Formula; Space group; System; Method; Result
tetragonal Ti4AuZn; #123; (110) face, 4.2 Å thin film; r2SCAN; surface energy 1.95 J m⁻²
hexagonal LiBaP; #187; -; WC; atomic volume 24.8 A^3/atom
monoclinic Mg2Cd2S3Se; #8; -; HSE06; theoretical Eg 2.78 eV
monoclinic ordered Si0.25Ge0.75S; #8; -; HISS; theoretical Eg 0.92 eV